Q: What does r2SCAN+rVV10 give for Hf2As3 (No. 129)?
A: The shear modulus of elasticity is 66 GPa and the Young's modulus is 160 GPa.

Task: estimate the r2SCAN meta-GGA result for Mg2Au (No. 180).
Answer: calculated band gap 0.00 eV